Calculated properties

## amorphous InGaZnO4 (cooled at 3 K/ps), O atom (bonded to 1 In, 1 Ga and 1 Zn; 2.87 Å from the defect) at interstitial H (charge -1; as a hydroxyl; nearest metals Ga at 2.4 Å, In at 2.7 Å, Ga at 2.7 Å, In at 2.9 Å and Ga at 3.2 Å)
r2SCAN results
remark: not checked against measurements; a learned potential made the glass; it may ionize in a larger cell; metals trap two of the electrons, and in HSE06 such forms are almost never as stable as charge +1; without the cell's charged background, about 0.2 eV higher per unit of positive charge; with the core hole its sign may differ
O 1s binding energy shift in the initial-state approximation, relative to the O mean in the pristine film: -0.22 eV
O 1s binding energy shift in the initial-state approximation, relative to the same atom without the defect: 0.11 eV